Computed values

formula & symmetry & case & functional & remark & log10 of the vacancies per host atom needed to trap half of the C (100 °C) & log10 of the vacancies per host atom needed to trap half of the C (400 °C) & log10 of the vacancies per host atom needed to trap half of the C (800 °C) \\
\hline
Mo3Si & Pm-3n & C trapped at a vacancy of Mo & r2SCAN+rVV10 on rescaled r2SCAN geometries & not checked against measurements & -33.0 & -18.6 & -12.0 \\
Ta & P4$_2$/mnm, #136 & C bound to a monovacancy, minimum-energy site among the crystallographically distinct Ta positions & PBEsol on rescaled r2SCAN geometries & not checked against measurements; includes the vacancy's move to another kind of site & -5.7 & -3.3 & -2.2 \\